At the r²SCAN+rVV10 level, monoclinic BiInS3 (space group P21/m) shows an avg. Bader vol. (Bi) of 22.1 Å^3, an avg. Bader vol. (In) of 15.2 Å^3 and an avg. Bader vol. (S) of 28.9 Å^3.
At the r²SCAN+rVV10 level, monoclinic C9H6Cl2N2S (space group P21/c) shows an avg. Bader vol. (C) of 10.2 Å^3, an avg. Bader vol. (H) of 5.6 Å^3, an avg. Bader vol. (N) of 13.7 Å^3, an avg. Bader vol. (S) of 24.6 Å^3 and an avg. Bader vol. (Cl) of 30.2 Å^3.
At the r²SCAN+rVV10 level, trigonal Au2NaTe2Tl (space group P-3m1) shows an avg. Bader vol. (Na) of 9.8 Å^3, an avg. Bader vol. (Tl) of 29.5 Å^3, an avg. Bader vol. (Au) of 28.9 Å^3 and an avg. Bader vol. (Te) of 33.9 Å^3.
At the r²SCAN+rVV10 level, C4H6CdO2S4 (space group C2/c) shows an avg. Bader vol. (Cd) of 17.6 Å^3, an avg. Bader vol. (H) of 6.0 Å^3, an avg. Bader vol. (C) of 8.6 Å^3, an avg. Bader vol. (O) of 12.7 Å^3 and an avg. Bader vol. (S) of 26.6 Å^3.
According to r²SCAN, Au6Ge2Bi (space group C2/m) has an avg. Bader vol. (Au) of 21.4 Å^3, an avg. Bader vol. (Ge) of 15.4 Å^3 and an avg. Bader vol. (Bi) of 24.3 Å^3.
According to r²SCAN, LiFeVSe3 (space group P21/m) has an avg. Bader vol. (Li) of 4.2 Å^3, an avg. Bader vol. (Fe) of 12.3 Å^3, an avg. Bader vol. (V) of 10.5 Å^3 and an avg. Bader vol. (Se) of 29.6 Å^3.
According to r²SCAN, hexagonal Y2(SeO3)3 (yttrium(III) selenite) (space group P63/m) has an avg. Bader vol. (Y) of 13.1 Å^3, an avg. Bader vol. (Se) of 19.4 Å^3 and an avg. Bader vol. (O) of 18.3 Å^3.
According to r²SCAN, rhombohedral AgAu4Ga2La (space group R-3m) has an avg. Bader vol. (La) of 21.6 Å^3, an avg. Bader vol. (Ag) of 15.9 Å^3, an avg. Bader vol. (Au) of 23.3 Å^3 and an avg. Bader vol. (Ga) of 15.0 Å^3.
At the r²SCAN level, tetragonal CaMnPd6 (space group P4/mmm) shows an avg. Bader vol. (Ca) of 11.3 Å^3, an avg. Bader vol. (Mn) of 10.9 Å^3 and an avg. Bader vol. (Pd) of 17.6 Å^3.
At the r²SCAN level, orthorhombic Sc2Si3 (space group Fdd2) shows an avg. Bader vol. (Sc) of 11.2 Å^3 and an avg. Bader vol. (Si) of 20.1 Å^3.
According to r²SCAN, trigonal C2NbSc3Sn2 (space group P3m1) has an avg. Bader vol. (Sc) of 10.8 Å^3, an avg. Bader vol. (Nb) of 14.5 Å^3, an avg. Bader vol. (Sn) of 30.1 Å^3 and an avg. Bader vol. (C) of 16.1 Å^3.
At the r²SCAN+rVV10 level, rhombohedral Cl8Ga2KNa (space group R-3) shows an avg. Bader vol. (K) of 23.6 Å^3, an avg. Bader vol. (Na) of 9.3 Å^3, an avg. Bader vol. (Ga) of 10.9 Å^3 and an avg. Bader vol. (Cl) of 32.3 Å^3.
According to r²SCAN, cubic AlNiScZn (space group F-43m) has an avg. Bader vol. (Sc) of 10.4 Å^3, an avg. Bader vol. (Ni) of 18.9 Å^3, an avg. Bader vol. (Zn) of 17.8 Å^3 and an avg. Bader vol. (Al) of 11.4 Å^3.
At the r²SCAN level, BaSr2Ca2 (space group P4/mbm) shows an avg. Bader vol. (Ba) of 50.0 Å^3, an avg. Bader vol. (Sr) of 41.8 Å^3 and an avg. Bader vol. (Ca) of 69.3 Å^3.
At the r²SCAN level, CaCrH5 (space group Pnma) shows an avg. Bader vol. (Ca) of 13.0 Å^3, an avg. Bader vol. (Cr) of 10.2 Å^3 and an avg. Bader vol. (H) of 7.8 Å^3.
At the r²SCAN level, monoclinic KLiP2Si (space group C2/m) shows an avg. Bader vol. (K) of 23.1 Å^3, an avg. Bader vol. (Li) of 3.3 Å^3, an avg. Bader vol. (Si) of 10.4 Å^3 and an avg. Bader vol. (P) of 36.4 Å^3.
At the r²SCAN level, monoclinic La2RhZn (space group P2/m) shows an avg. Bader vol. (La) of 23.5 Å^3, an avg. Bader vol. (Rh) of 27.2 Å^3 and an avg. Bader vol. (Zn) of 26.2 Å^3.
According to r²SCAN, tetragonal GaMnRuV (space group P4mm) has an avg. Bader vol. (V) of 10.5 Å^3, an avg. Bader vol. (Mn) of 12.9 Å^3, an avg. Bader vol. (Ru) of 17.8 Å^3 and an avg. Bader vol. (Ga) of 13.2 Å^3.
According to r²SCAN+rVV10, BaSnH2Cl8 (space group P-1) has an avg. Bader vol. (Ba) of 28.4 Å^3, an avg. Bader vol. (Sn) of 12.4 Å^3, an avg. Bader vol. (H) of 3.2 Å^3 and an avg. Bader vol. (Cl) of 31.6 Å^3.
According to r²SCAN+rVV10, C13H22O2 (space group Cc) has an avg. Bader vol. (C) of 8.7 Å^3, an avg. Bader vol. (H) of 6.3 Å^3 and an avg. Bader vol. (O) of 15.6 Å^3.
At the r²SCAN+rVV10 level, orthorhombic KSnBr3 (potassium tin tribromide) (space group Cmcm) shows an avg. Bader vol. (K) of 21.7 Å^3, an avg. Bader vol. (Sn) of 23.4 Å^3 and an avg. Bader vol. (Br) of 39.8 Å^3.
According to r²SCAN+rVV10, orthorhombic CrScTe4 (space group Imma) has an avg. Bader vol. (Sc) of 11.4 Å^3, an avg. Bader vol. (Cr) of 12.3 Å^3 and an avg. Bader vol. (Te) of 36.6 Å^3.
At the r²SCAN level, tetragonal AlAs2Nb5 (space group I4/mcm) shows an avg. Bader vol. (Nb) of 16.0 Å^3, an avg. Bader vol. (Al) of 13.7 Å^3 and an avg. Bader vol. (As) of 19.7 Å^3.
At the r²SCAN+rVV10 level, triclinic C20H16CoN6O10 (space group P-1) shows an avg. Bader vol. (Co) of 9.7 Å^3, an avg. Bader vol. (C) of 8.4 Å^3, an avg. Bader vol. (O) of 16.7 Å^3, an avg. Bader vol. (N) of 13.8 Å^3 and an avg. Bader vol. (H) of 3.6 Å^3.